Simulation summary

| Formula | System | Functional | Remark | Distance between Rh and the closest atom [angstrom] |
|---|---|---|---|---|
| one additional Rh atom in an amorphous borosilicate network with four B atoms per 15 Si atoms | q = +3, average of the lowest-energy sites of the cells | r²SCAN | this method missed its lab check; the glass is a bond-switching model | 2.05 |